Simulation summary

Crystal, Symmetry, System, Method, Remark, Result
Y5BSe4, I4/m, -, DFT (r2SCAN), -, density 5.502 g/cc; average distance from each atom to its closest neighbor 2.717 angstrom; lattice parameter a 9.045 angstrom; unit-cell edge length c 5.689 angstrom; average distance from the B site to its 4 nearest neighbors 2.575 angstrom
ordered ZrTe0.5Se0.5, P-1, -, DFT (r2SCAN), -, density 7.214 g/cc; average distance from each atom to its closest neighbor 2.788 angstrom; lattice parameter a 3.684 angstrom; lattice parameter b 6.489 angstrom; unit-cell edge length c 8.357 angstrom
CdH12TeO9, R3, -, DFT-PBEsol, -, density 3.132 g/cc; average distance from each atom to its closest neighbor 1.181 angstrom; lattice parameter a 9.146 angstrom; unit-cell edge length c 8.697 angstrom; average distance from the Cd site to its 6 nearest neighbors 2.305 angstrom
Na2ScRuO6, P4/mmm, P4/mmm order with 33% unlike pairs, DFT (r2SCAN), -, density 3.888 g/cc; average distance from each atom to its closest neighbor 2.044 angstrom
LaCdSbS, R-3m, -, DFT (r2SCAN), -, density 5.812 g/cc; average distance from each atom to its closest neighbor 2.864 angstrom; lattice parameter a 4.736 angstrom; unit-cell edge length c 35.75 angstrom; average distance from the Cd site to its 4 nearest neighbors 2.919 angstrom
NiPt3Te4, Fmmm, -, DFT (r2SCAN), -, density 9.303 g/cc; average distance from each atom to its closest neighbor 2.544 angstrom; lattice parameter a 7.755 angstrom; lattice parameter b 7.909 angstrom; unit-cell edge length c 13.44 angstrom; average distance from the Te site to its 4 nearest neighbors 2.580 angstrom
NaYIn2I6, R3, -, hybrid DFT (HSE06), -, density 4.158 g/cc; average distance from each atom to its closest neighbor 3.134 angstrom; lattice parameter a 8.440 angstrom; unit-cell edge length c 21.42 angstrom; average distance from the Na site to its 6 nearest neighbors 3.256 angstrom
C4H7N3Te2, P21/c, -, HSE06+D3, -, density 2.704 g/cc; average distance from each atom to its closest neighbor 1.267 angstrom; lattice parameter a 6.365 angstrom; lattice parameter b 9.123 angstrom; unit-cell edge length c 14.91 angstrom; conventional unit-cell parameter β 90.83 degrees
Ta3Ru3GeSi2, P-62m, -, DFT (r2SCAN), -, density 12.11 g/cc; average distance from each atom to its closest neighbor 2.511 angstrom; lattice parameter a 6.329 angstrom; unit-cell edge length c 3.855 angstrom; average distance from the Ta site to its 11 nearest neighbors 2.842 angstrom
Co4Cu3, I4/mmm, -, DFT-PBEsol, -, density 9.370 g/cc; average distance from each atom to its closest neighbor 2.421 angstrom; lattice parameter a 2.497 angstrom; unit-cell edge length c 24.24 angstrom; average distance from the Cu site to its 12 nearest neighbors 2.512 angstrom
TiCo6Pt5, Cmmm, -, DFT (r2SCAN), doubtful, density 14.30 g/cc; average distance from each atom to its closest neighbor 2.629 angstrom; lattice parameter a 3.792 angstrom; lattice parameter b 11.17 angstrom; unit-cell edge length c 7.547 angstrom; average distance from the Pt site to its 8 nearest neighbors 2.650 angstrom
CsGeI2Br, Pmmm, -, DFT (r2SCAN), -, density 4.546 g/cc; average distance from each atom to its closest neighbor 3.120 angstrom; lattice parameter a 4.411 angstrom; lattice parameter b 5.479 angstrom; unit-cell edge length c 8.150 angstrom; average distance from the Ge site to its 6 nearest neighbors 2.941 angstrom
LaAgGa, P63/mmc, -, DFT (r2SCAN), -, density 7.243 g/cc; average distance from each atom to its closest neighbor 2.903 angstrom; lattice parameter a 4.675 angstrom; unit-cell edge length c 7.668 angstrom; average distance from the Ag site to its 3 nearest neighbors 2.699 angstrom
In5GaSb6, P3m1, -, DFT (r2SCAN), -, density 5.558 g/cc; average distance from each atom to its closest neighbor 2.793 angstrom; lattice parameter a 4.575 angstrom; unit-cell edge length c 22.65 angstrom; average distance from the Sb site to its 4 nearest neighbors 2.812 angstrom
Co2PdPtNi5, P-1, "P-1 configuration, 100% heteroatomic pairs", DFT (r2SCAN), -, density 11.20 g/cc; average distance from each atom to its closest neighbor 2.471 angstrom; lattice parameter a 5.677 angstrom; lattice parameter b 6.740 angstrom; unit-cell edge length c 6.765 angstrom
ordered Ba0.5Sr0.5ZrO3, Pmma, "Pmma configuration, 33% heteroatomic pairs", DFT (r2SCAN), -, density 5.792 g/cc; average distance from each atom to its closest neighbor 2.203 angstrom; lattice parameter a 5.889 angstrom; lattice parameter b 8.295 angstrom; unit-cell edge length c 5.909 angstrom
Pd7Ge4, Imm2, -, DFT (r2SCAN), -, density 10.12 g/cc; average distance from each atom to its closest neighbor 2.478 angstrom; lattice parameter a 3.832 angstrom; lattice parameter b 11.97 angstrom; unit-cell edge length c 7.407 angstrom; first-shell ⟨d⟩ at the Pd site 2.854 angstrom
CsRbOsO4, C2, -, hybrid DFT (HSE06), -, density 4.030 g/cc; average distance from each atom to its closest neighbor 2.111 angstrom; lattice parameter a 9.524 angstrom; lattice parameter b 25.76 angstrom; unit-cell edge length c 6.700 angstrom; conventional unit-cell parameter β 134.7 degrees
HgSbAs, C2/m, -, rev-vdW-DF2, -, density 8.079 g/cc; average distance from each atom to its closest neighbor 2.718 angstrom; lattice parameter a 11.17 angstrom; lattice parameter b 3.406 angstrom; unit-cell edge length c 8.674 angstrom; conventional unit-cell parameter β 98.14 degrees
Ni4CoSn, C2/m, -, DFT-PBEsol, -, density 9.686 g/cc; average distance from each atom to its closest neighbor 2.449 angstrom; lattice parameter a 7.946 angstrom; lattice parameter b 3.616 angstrom; unit-cell edge length c 5.164 angstrom; conventional unit-cell parameter β 107.6 degrees
Lu3O4I, P4/mmm, -, DFT (r2SCAN), -, density 8.665 g/cc; average distance from each atom to its closest neighbor 2.341 angstrom; lattice parameter a 3.878 angstrom; unit-cell edge length c 9.122 angstrom; average distance from the I site to its 20 nearest neighbors 3.719 angstrom
Ta2CoMo6, C2/m, -, DFT (r2SCAN), -, density 11.70 g/cc; average distance from each atom to its closest neighbor 2.696 angstrom; lattice parameter a 13.15 angstrom; lattice parameter b 4.464 angstrom; unit-cell edge length c 5.189 angstrom; conventional unit-cell parameter β 111.7 degrees
ordered CsEuP0.5As0.5, P4mm, -, DFT-PBEsol, -, density 5.207 g/cc; average distance from each atom to its closest neighbor 3.162 angstrom; lattice parameter a 5.154 angstrom; unit-cell edge length c 8.113 angstrom; average distance from the Eu site to its 4 nearest neighbors 2.973 angstrom
NiSi2P3, Cm, ordered Cm structure, DFT (r2SCAN), -, density 3.354 g/cc; average distance from each atom to its closest neighbor 2.194 angstrom; lattice parameter a 6.255 angstrom; lattice parameter b 10.86 angstrom; unit-cell edge length c 6.408 angstrom; conventional unit-cell parameter β 109.1 degrees